Compound; Space group; Functional; Result
SnHPO3; Cc; r2SCAN+rVV10; phonon free energy F_ph(600 K) 0.0 meV per atom
tetragonal Bi1 Ti2; #139; r²SCAN; phonon free energy F_ph(200 K) 3 meV per atom
monoclinic La2 O5 Se2 Ti2; #12; r²SCAN; "phonon free energy F_ph(50 K) 51 meV per atom; phonon free energy F_ph(100 K) 49 meV per atom; phonon free energy F_ph(200 K) 36 meV per atom; phonon free energy F_ph(298 K) 15 meV per atom; phonon free energy F_ph(600 K) -91 meV per atom; phonon free energy F_ph(1000 K) -287 meV per atom"
monoclinic Al1 As1 Ga2 Te3; #8; r2SCAN+rVV10; phonon free energy F_ph(200 K) 0.0 meV per atom
ZnMnS2; P3m1; r²SCAN; phonon free energy F_ph(298 K) -8 meV per atom
η-Mo₃Co₃C; -; r²SCAN; phonon free energy F_ph(298 K) 2 meV per atom
tetragonal Cu1 In2 P1 Se2; #119; r2SCAN+rVV10; phonon free energy F_ph(200 K) 1 meV per atom
triclinic C₁₂H₁₀Cl₂HgN₂O₄; #2; r2SCAN+rVV10; phonon free energy F_ph(1000 K) -8 meV per atom
Mn3As; Cmcm; r²SCAN; phonon free energy F_ph(200 K) 8 meV per atom
triclinic Ba1 Ga2 S6 Si1; #1; r²SCAN; phonon free energy F_ph(298 K) -3 meV per atom